Calculated properties

When Cu6ZnGa (P-6m2) is calculated with BEEF-vdW, the density of electronic states g(E) within roughly 0.4 eV on either side of the Fermi level is 0.290 states/eV per atom.